Calculated properties

Task: estimate the r2SCAN + spin-orbit coupling result for ZnCaBr₄ (Cmcm).
Answer: spin-orbit-induced spin splitting in the valence band 0.00 meV, α (VB spin splitting) 0.00 eV Å, spin splitting of the conduction band 0.00 meV and conduction band spin splitting parameter αc 0.00 eV Å

Q: What does r2SCAN + spin-orbit coupling give for VIrPdO₆ (P-31c)?
A: The spin-orbit-induced spin splitting in the valence band is 0.00 meV, the α (VB spin splitting) is 0.00 eV Å, the spin splitting of the conduction band is 0.00 meV and the conduction band spin splitting parameter αc is 0.00 eV Å.

Q: What does r2SCAN + spin-orbit coupling give for BaGeO₃ (P-62m)?
A: The spin-orbit-induced spin splitting in the valence band is 0.00 meV and the spin splitting of the conduction band is 0.00 meV.

Q: What does r2SCAN + spin-orbit coupling give for Hg₂AgRb₃Cl₈ (P-3m1)?
A: The spin-orbit-induced spin splitting in the valence band is 0.00 meV, the α (VB spin splitting) is 0.00 eV Å, the spin splitting of the conduction band is 0.00 meV and the conduction band spin splitting parameter αc is 0.00 eV Å.